Computed values

Q: What does DD-r²SCAN give for an Ag$_{Ga}$ center in monoclinic Ga$_{2}$O$_{3}$ (6-coordinate Ga site, mean Ga–O bond length 2.00 Å, spin-only moments 0 μB (charge +2) and 1 μB (charge +1)) (remark: a lower electronic state was found; such values missed their lab check)?
A: The photoluminescence linewidth at 0 K for recombination of a conduction-band electron with the defect in charge state +2 is 0.52 eV.

Q: What does LC-ωPBE-D3(BJ)/SMD//B3LYP-D4 give for the aqueous oxidation of the Ge-H bond of GeH(GeH3)2-H (a cluster model of germanium) by HO2⁻ (no further explicit waters, etchant at 1 mol/L, one-step oxidation) (remark: this method missed its lab check; with so few waters the separated reactants lie too high, so the etchant seems too reactive)?
A: The G$_{rel}$ of the reactant complex (RC) at 25 °C, with the infinitely separated reactants set to zero is 25.3 kJ mol⁻¹, the ΔG(separated reactants → TS, 25 °C) for concerted formation of Ge–O and H–O and cleavage of Ge–H and O–O is 135.2 kJ mol⁻¹ and the product-complex free energy at 25 °C, referenced to the free reactants is -338.9 kJ mol⁻¹.

Task: estimate the r²SCAN+rVV10 result for a single nitrogen atom on a perfect, unsupported hexagonal SiO$_{2}$ double layer (remark: not checked against measurements; roughly relaxed, and needn't be a minimum or a saddle).
Answer: energy relative to the free atom (held at the neck of the widest channel) 0.06 eV

Task: estimate the hybrid DFT (HSE06) result for wurtzite-structure Al$_{0.75}$Sc$_{0.25}$N with 8.33% of its cation sites occupied by Lu (σ = 0, single SQS configuration, Al$_{32}$Sc$_{12}$Lu$_{4}$N$_{48}$) (remark: the same calculation in r2SCAN+rVV10 missed its lab check).
Answer: optical dielectric constant normal to the c-axis 4.76 and optical dielectric constant along the c-axis 4.96

Task: estimate the DFT (r2SCAN) result for interstitial Cu in amorphous ZrO$_{2}$ (charge q = +2, E$_{F}$ − E$_{VBM}$ = E$_{g}$/2, mean of the per-cell minimum-energy sites) (remark: not checked against measurements; a learned potential made the glass).
Answer: formation energy with μ_Cu = E(bulk Cu) 0.60 eV and solution energy relative to an isolated Cu atom -3.30 eV

Q: What does rev-vdW-DF2 give for Al/Co-terminated CoAl(110) with adsorbed BBB (remark: this method missed its lab check)?
A: The formation energy referenced to gas-phase BH$_{3}$ and H$_{2}$ is -2.68 eV.

Q: What does DFT (r2SCAN) give for a P$_{Si}$ center in CoSi$_{2}$ [No. 225]?
A: The Ω$_{rel}$ (supercell size: 192 sites) is -1.1 Å³, the minimum interatomic distance between the defect atom and Co is 2.24 angstrom and the Bader charge on the P point-defect atom is -0.36 e.

Task: estimate the r²SCAN+rVV10 result for the ruthenium (0001) surface with a quarter of its top-layer atoms replaced by zirconium (remark: the added element's arrangement is assumed).
Answer: WF 4.4 eV

Task: estimate the r²SCAN ΔSCF on r²SCAN+rVV10 geometries result for a Cl atom (bonded to Al, and to Si of the surface; one of 2 alike) of intact adsorbed AlCl3 on p(2×2) asymmetric-dimer reconstruction of clean Si(100) (surface coverage 0.85 nm⁻²) (remark: not checked against measurements).
Answer: ΔBE(Cl 2p3/2) vs. Cl bonded to Al in AlCl$_{3}$(g) -1.55 eV, Cl 2p3/2 BE shift, initial-state part (reference: Cl bonded to Al in gas-phase AlCl$_{3}$) 1.02 eV and final-state component ΔE$_{final}$ of the Cl 2p3/2 shift from Cl bonded to Al in AlCl$_{3}$ gas -2.57 eV

Task: estimate the r²SCAN+rVV10 result for a defect-free freestanding 1H-WS$_{2}$ monolayer with one F atom on it (remark: r2SCAN+rVV10 missed the one such barrier measured; the atom probably desorbs more easily than it passes).
Answer: permeation barrier across the sheet relative to the landing site 3.54 eV

Q: What does r²SCAN on r²SCAN+rVV10 geometries give for a C atom (in C4H11NSi; bonded to 3 H and Si) of the adsorbed product of the step O-SiMe2(NMe2)* + H → O-SiMe(NMe2)(CH2)* + H2 (earlier: SiMe2(NMe2)2 binds at O-H and loses NMe2 as HNMe2) on α-cristobalite SiO$_{2}$ (101) with silanol number α$_{OH}$ = 4.9 nm⁻² (single silanols) (surface coverage 0.61 nm⁻²) (remark: the product may have lower forms)?
A: The Bader effective charge of carbon in the ground state is -0.73 e, the Q$_{Bader}$ of C (final state, incl. core-hole charge) is -1.41 e and the Bader electron gain ΔN of the adsorbate in response to core ionization (overestimates the transferred charge) is 0.08.

Task: estimate the DFT (r2SCAN) result for an In atom (with a share of the trapped electrons; neighbours O at 2.08, 2.21 and 2.25 Å; nearest metal Zn at 2.66 Å; 2.96 Å from the defect) at interstitial H (charge -1; as a hydroxyl; nearest metals Ga at 2.5 Å, In at 2.6 Å, In at 2.9 Å, Ga at 2.9 Å and In at 3.0 Å) in low-density a-InGaZnO$_{4}$ (ρ = 5.24 g/cm³) (remark: not checked against measurements; a learned potential made the glass; metals trap two of the electrons, and in HSE06 such forms are almost never as stable as charge +1; includes a lasting rearrangement of the glass; without the cell's charged background, about 0.2 eV higher per unit of positive charge; with the core hole its sign may differ).
Answer: In 1s binding energy shift in the initial-state approximation, relative to the In mean in the pristine film 0.37 eV and initial-state In 1s core-level shift (CLS) from the same atom's binding energy in the pristine structure 0.03 eV

Q: What does rev-vdW-DF2 on r²SCAN+rVV10 geometries give for the reaction Si-C + HF → Si-F + H-C of one molecule with one Si-C bond in a-SiCN:H (21 at.% H, Si$_{46}$N$_{32}$C$_{26}$H$_{28}$) (one site selected for low TS energy, d(Si–C) = 2.03 Å, attacked Si with 2 N and 2 C neighbors, leaving C with 4 Si, ∠Si–C–Si = 112°, 121°, 131° from the attacked bond) (remark: the same calculation in r2SCAN+rVV10 missed its lab check on reaction energies; the glass is a bond-switching model; this glass's gap and easiest reactions may be those of defects)?
A: The net reaction energy E$_{rxn}$ (reference: molecule in vacuum and empty glass matrix, negative values favorable) is -1.28 eV.

Q: What does B2GP-PLYP-D3(BJ)//ωB97X-D3(BJ) give for the gas-phase dissociative ionization e⁻ + GeMe3(StBu) → GeMe2(StBu)⁺ + CH3 + 2 e⁻ (remark: not checked against measurements)?
A: The thermochemical threshold at 0 K is 9.19 eV.

Q: What does LAK on r²SCAN geometries give for a Zn atom (bonded to 4 O at 1.91 to 2.02 Å) (the higher in coupling of 2 such) in amorphous In-Zn mixed oxide with a molar In-to-Zn ratio of 1:2 (melt-quench model no. 1, without defects) (remark: such values missed their lab check; a learned potential made the glass)?
A: The ⁶⁷Zn quadrupolar coupling constant C_Q is 31.0 MHz.

Q: What does rev-vdW-DF2//r²SCAN+rVV10 give for the reaction Ru(EtCp)2 → C14H17Ru* + H* (by C-H scission, on the surface's metal atoms; Ru(EtCp)2 = bis(ethylcyclopentadienyl)ruthenium) on pristine TiN(100) (1.16 nm² surface unit cell) (remark: r2SCAN+rVV10 missed its lab check on barriers; crowded by its periodic images)?
A: The E$_{TS}$ relative to the separated reactants is 0.49 eV.